Computed values

BiY2Sb (space group R-3m) / r²SCAN / average energy of a set of vacancies 2.75 eV
Ni6Sc3Si2 (space group Im-3m) / GGA-PBEsol / average energy of a set of vacancies 1.95 eV